{"formula": "hexagonal KCoNiIn9", "sg": "P-6m2", "case": "+2.4% (10-10) biaxial strain, out-of-plane dimension fixed", "xc": "PBEsol", "energy relative to the unstrained structure [meV atom⁻¹]": 8.600, "average in-plane stress (tensile positive) [GPa]": 2.614}
{"formula": "O3-sodium cobalt oxide", "case": "+3% uniaxial strain parallel to [1-100]", "xc": "WC", "energy relative to the unstrained structure [meV atom⁻¹]": 6.967, "uniaxial stress (+ tensile, − compressive) [GPa]": 8.006}
{"formula": "PbSiGe6", "sg": "Amm2", "case": "-0.8% uniaxial strain along [010]", "xc": "PBEsol+D3", "energy relative to the unstrained structure [meV atom⁻¹]": 0.446, "uniaxial stress (+ tensile, − compressive) [GPa]": -0.799}
{"formula": "monoclinic ordered PtGe0.125Si0.875", "sg": "Cm", "case": "+1% (010) biaxial strain, out-of-plane dimension fixed", "xc": "PET-OMAD-S (machine-learned potential)", "energy relative to the unstrained structure [meV atom⁻¹]": 3.596, "average in-plane stress (tensile positive) [GPa]": 3.747}
{"formula": "rhombohedral ordered Sc0.5In0.5N", "sg": "R-3m", "case": "+3% (11-20) biaxial strain, out-of-plane dimension fixed", "xc": "PET-OMat-S (machine-learned potential)", "energy relative to the unstrained structure [meV atom⁻¹]": 27.30, "average in-plane stress (tensile positive) [GPa]": 11.05}
{"formula": "monoclinic ordered Si0.5Ge0.5", "sg": "P21/m", "case": "(001)-plane biaxial strain: -1.2%", "xc": "CHGNet 0.3.0 (machine-learned potential)", "energy relative to the unstrained structure [meV atom⁻¹]": 1.378, "average in-plane stress (tensile positive) [GPa]": -0.880}
{"formula": "monoclinic ordered W0.25Mo0.75S1.25Se0.75", "sg": "Pm", "case": "+3% [010] uniaxial strain, lateral dimensions fixed", "xc": "PET-OMat-S+D3(BJ) (machine-learned potential)", "energy relative to the unstrained structure [meV atom⁻¹]": 9.640, "uniaxial stress (+ tensile, − compressive) [GPa]": 5.384}
{"formula": "trigonal ordered Mg0.5Zn0.5O", "sg": "P3m1", "case": "(0001)-plane biaxial strain: +1.5%", "xc": "LDA", "energy relative to the unstrained structure [meV atom⁻¹]": 3.104, "average in-plane stress (tensile positive) [GPa]": 2.814}